Simulation summary

When gaseous ZnEt(OMe) (name: ethyl(methoxo)zinc) is calculated with binary-encounter-Bethe (BEB) theory on Hartree-Fock orbitals with an ωB97M-V threshold (remark: not checked against measurements), the 70 eV total electron ionisation (EI) cross-section is 12.6 Å², the 100 eV total electron ionisation (EI) cross-section is 12.6 Å², the 200 eV total electron ionisation (EI) cross-section is 10.5 Å², the 500 eV total electron ionisation (EI) cross-section is 6.54 Å² and the 1000 eV total electron ionisation (EI) cross-section is 4.10 Å².
We ran LC-ωPBE-D3(BJ)/SMD//B3LYP-D4 on the aqueous cleavage of the Si-O bond of Si(CH3)(OH)2-OSiH3 (a cluster model of a low-k organosilicate) by HF with acetic acid (with 3 extra water molecules treated explicitly, 1 mol L⁻¹ preassembled etchant, via an associative pathway) (remark: this method missed its lab check; the change with temperature is unreliable) and found that its log10 of the pseudo-first-order Eyring rate constant per bond in s⁻¹ at 80 °C and 1 mol/L preassociated etchant is 2.1.
We ran CCSD(T)//ωB97X-D3(BJ) on the gas-phase dissociative electron attachment e⁻ + Al(NMe3) → Al⁻ + NMe3 (remark: not checked against measurements) and found that its 0 K thermochemical threshold energy is 0.23 eV.
When the gas-phase reaction SiH3OCH(CH3)2 → CH3CHCH2 + SiH3OH is calculated with ωB97M(2)//PBE0-D3(BJ) (remark: the same calculation in ωB97M-V missed its lab check on main-group barriers), the ΔH‡_298 (single step) is 251.0 kJ mol⁻¹.
When an O atom (neighbours Ga at 1.83 Å (which has 4 O), Ga at 1.89 Å (4 O), Zn at 2.01 Å (4 O)) in amorphous In-Ga-Zn-O (In:Ga:Zn = 1:3:2) (quenched sample no. 4, free of defects, convolved with a 1 eV broadening function, energies calibrated on the observed peak of ZnO) is calculated with r2SCAN with a full core hole (remark: such values missed their lab check; a learned potential made the glass), the E_onset (O K-edge, σ = 0.25 Mb) is 532.64 eV, the O K-edge XAS centroid (528–548 eV) is 538.62 eV, the O K-edge NEXAFS peak position (1st of 2) is 534.6 eV and the O K-edge NEXAFS peak energy (2nd peak out of 2) is 536.7 eV.
When the gas-phase electron-impact dissociative ionization RuO₂Br₂ + e⁻ → Br⁺ + RuO₂Br + 2e⁻ is calculated with r2SCAN-D4//ωB97X-D3(BJ) (remark: not checked against measurements), the 0 K thermochemical threshold energy is 13.95 eV.
We ran r2SCAN + T-matrix and Boltzmann transport on Mo_C in C (carbon) (space group Fd-3m, no. 227) (neutral charge state, spin magnetic moment 2 μ_B) (remark: this method missed its lab check; leaves out scattering by the defect's spin or reorientation; rough, as it's largely extrapolated to long waves) and found that its κ_L at 300 K with 1 × 10²¹ defects/cm³ is 116 W/m·K.
We ran r2SCAN+rVV10 on dicarbonyl(methylcyclopentadienyl)(nitrosyl)molybdenum adsorbed on a full inhibitor layer of acetylacetone (enol) (bound by Hacac + NH2* → C5H7O2* + NH3; 3.4 per nm²) on amorphous Si₃N₄ film surface with NH₂ and NH site densities of 4.3 and 4.3 nm⁻², respectively (1.16 nm² periodic slab model) (remark: not checked against measurements; one patch of a glass that a learned potential made; the slab has a lower form) and found that its molecular ΔE_ads (negative for binding) is -0.64 eV.
We ran r2SCAN with semicore states on the 24 In atoms in amorphous InGaZnO4 of low density (5.24 g/cm³) (defect-free, quenched sample 7) (remark: such values missed their lab check, which had only other elements; a learned potential made the glass) and found that its avg. ¹¹⁵In QCC magnitude (C_Q, all sites) is 225 MHz, its average magnitude of C_Q(¹¹⁵In) for the 4 In atoms bonded to 4 O is 313 MHz, its average magnitude of C_Q(¹¹⁵In) for the 14 In atoms bonded to 5 O is 212 MHz and its average magnitude of C_Q(¹¹⁵In) for the 6 In atoms bonded to 6 O is 198 MHz.
We ran RPBE//r2SCAN+rVV10 on the removal of one surface atom as CuF2(g) on copper (110) surface, bare before adsorption, with 11.2 × 10¹⁴ F atoms/cm² adsorbed (in-plane supercell area: 0.72 nm2) (remark: not checked against measurements; a rebuilt layer, which a real surface needn't reach; an upper bound) and found that its ΔE_removal at the most favorable site found, with any ligands drawn from the surface is 1.67 eV.
We ran PBE0-D3(BJ)//ωB97X-D3(BJ) on the gas-phase dissociative electron attachment e⁻ + GeMeCl3 → GeCl3 + CH3⁻ (remark: not checked against measurements) and found that its 0 K thermochemical threshold energy is 3.32 eV.
When the reaction HCl* → Cl* + H* on Si-terminated C54-TiSi2(111) precovered with 7.3 Cl per nm² (periodic surface cell of 1.36 square nanometres) is calculated with rev-vdW-DF2 (remark: not checked against measurements; the surface itself rearranges; the layer rearranges into a lower form than its reference; an adsorbed state may be short-lived; the layer has a lower arrangement that the search missed; may include a further rebuilding of the surface), the energy change of the surface reaction, each species adsorbed on its own is -1.06 eV.
When Geᵢ in TaSi₂ (tantalum disilicide) (space group P6₂22, no. 180) is calculated with DFT-r2SCAN (remark: not checked against measurements; it pushes an atom of Si off its site), the dissolution energy of Ge, referenced to bulk Ge is 4.73 eV.
We ran r2SCAN molecular dynamics on the recoil ejection of Cl from the surface of Cl-terminated Si(100)-(2×1) (one Cl per dimer atom) (kick 50° from the outward normal at a random open azimuth to the Cl atom, which has 1 Cl-Si bond to the surface and is outermost, 1.18 nm² cell at 0 K) (remark: not checked against measurements) and found that its outward kinetic energy of escaped chlorine (estimated, 5.899 eV recoil) is 0.12 eV and its outward kinetic energy of escaped chlorine (estimated, 9.318 eV recoil) is 2.00 eV.
We ran PBEsol ΔSCF on r2SCAN+rVV10 geometries on an Al atom (bonded to 2 C and Cl, and to O of the surface) of intact adsorbed AlMe2Cl on Mo(110) with half a monolayer of O adsorbed at three-fold hollows in a (2×1) pattern (θ = 0.89 nm⁻²) (remark: its lab check passed, but had no case like this; its calibration, in a metal, may not carry over; at best metastable, as a reacted form is lower) and found that its Al 2p3/2 XPS peak position on a Fermi-referenced binding-energy scale calibrated with one measured line is 73.31 eV.
We ran optB88-vdW//rev-vdW-DF2 on adsorbed cyclo[CCHCHCHCH] on the Si-terminated IrSi(011) surface (axes b < a < c) (remark: the same calculation in rev-vdW-DF2 missed its lab check) and found that its E_f (vs. CH₄(g), H₂(g)) is 5.65 eV.
We ran transition-state theory on HSE06-D3(BJ)//r2SCAN+rVV10 on the reaction O-H* + CoCp2 → O-Co(C5H5)* + CpH (CoCp2 = bis(cyclopentadienyl)cobalt) at a full inhibitor layer of bis(dimethylamino)dimethylsilane (bound by SiMe2(NMe2)2 + H* → SiC4H12N* + C2H7N; 0.7 per nm²) on methylated amorphous SiO₂ with 2.8 × 10¹⁴ Si-CH₃/cm² and 1.4 × 10¹⁴ OH/cm² (SiOCH model) (A = 1.45 nm², P = 10 Pa) (remark: not checked against measurements; its electronic state is in doubt; one patch of a glass that a learned potential made; the slab may have a lower form; with estimated vibrations) and found that its Arrhenius activation energy of the gaseous product's desorption step, 250 °C is 0.87 eV and its decadic logarithm of the rate constant for release of the gaseous product from the surface in s⁻¹ at 250 °C is 10.8.
When the 180° domain wall on (110) in polar orthorhombic (Pca21) Hf₀.₇₅Zr₀.₂₅O₂ (with the tetragonal pattern kept and the polar layers in register, cations ordered with one Zr in each 12-atom cell) is calculated with DFT-PBEsol (remark: not checked against measurements), the domain wall energy density is 341 mJ/m², the energy barrier for collective wall migration by one step (O remains in its cation tetrahedron) is 64.6 mJ/m² and the polarization jump across the domain wall, O kept within its cation tetrahedron is 108.8 μC/cm2.
We ran DFT-HSE06 on H_i point defect near the interface of a-SiO₂ on a-InGaZnO₄ (distance to interface 1 = 5.7 Å, in a-SiO₂, CN(O) = 1 at q = +1, CN(Si) = 1 at q = -1) (remark: one site in one model; its depth differs with its charge) and found that its total spin magnetization in charge state +1 is 0.00 μ_B, its nearest-neighbor distance of the H atom, to O, charge state +1 is 0.971 Å and its IAO partial charge on H (charge state +1) is 0.42 e.
We ran r2SCAN+rVV10 on a freestanding (111)-oriented ZrO₂ thin film 2 cation layers thick, cut from the ferroelectric orthorhombic Pca2_1 phase (polar axis: c, substitution: O → 2 F, substitutions per face per cell: 4, cell area: 46 Å², face labels: by as-cut polarization) (remark: not checked against measurements; the film left that phase as it relaxed, and what it became depends on the search; the phase may yet survive in DFT) and found that its Δd_1,2/d_bulk (cation layers counted from the positive-polarization face) is 24.8 %.
When an O atom (neighbours Ga at 1.81 Å (which has 4 O), Ga at 1.91 Å (4 O), In at 2.14 Å (5 O); 2.56 Å from the defect) at an O vacancy holding one H (charge +1; as H on metal; the missing O was bonded to 1 In and 2 Ga; nearest metals Ga at 1.9 Å, Ga at 2.0 Å, In at 2.3 Å, In at 3.3 Å and Ga at 3.5 Å) in a-InGaO (In:Ga = 1:2) is calculated with HSE06 ΔSCF on r2SCAN geometries (remark: not checked against measurements; a learned potential made the glass; without the cell's charged background, about 0.2 eV higher per unit of positive charge), the ΔBE(O 1s) relative to the O mean in the defect-free film is 0.34 eV.
When an Al atom (bonded to 3 C) of gaseous triethylaluminium (AlEt3) (isolated molecule) is calculated with PBEsol ΔSCF on r2SCAN+rVV10 geometries (remark: its lab check passed, but lacked some of these elements), the Al 2p3/2 core-level shift with respect to Al bound to 3 Cl atoms in gaseous AlCl₃ is -3.53 eV.
We ran DD-r2SCAN on Br_O in α-aluminum oxide (minimum-energy configuration at every charge state) (remark: not checked against measurements) and found that its lowest principal elastic dipole moment at charge +1 and E_F = E_v (positive sign: defect expands the lattice) is 17.2 eV, its middle of the three eigenvalues of the elastic dipole P, charge state q = +1, Fermi level pinned at the VBM, P > 0 for expansion is 25.1 eV and its most positive principal value of the elastic dipole tensor for charge state +1, Fermi level pinned at the VBM (positive for an expansive defect) is 40.3 eV.
When the gas-phase reaction [BCl2(OMe)]2 → 2 BCl2(OMe) is calculated with CCSD(T)//PBE0-D3(BJ) (remark: not checked against measurements), the 298 K dissociation enthalpy is 40.2 kJ mol⁻¹.